Simulation summary

TiNiSi [F-43m], -0.8% uniaxial strain along [111]; PBE (remark: without LO-TO splitting); highest optical phonon frequency at Γ: 334 cm⁻¹
CdCl₂F₂K₂ [P4/mmm, tetragonal]; rev-vdW-DF2; reciprocal of the direction-averaged inverse hole effective mass: 1.158 m_e